Computed values

BiAuO2 (P21/m), (001) surface | DFT-r2SCAN | surface energy per unit area: 0.22 J m⁻²
bixbyite Ti2O3 (Ia-3) | DFT-HSE06 (remark: the magnetic order is undecided) | net magnetization: 0.10 Bohr magnetons per atom
Ni5SnO4(BO3)2 (Pnma, orthorhombic) | r2SCAN+U | net magnetization: 0.00 Bohr magnetons per atom
PdAl2O4 (P2/m, monoclinic) | DFT-r2SCAN | net magnetization: 0.00 Bohr magnetons per atom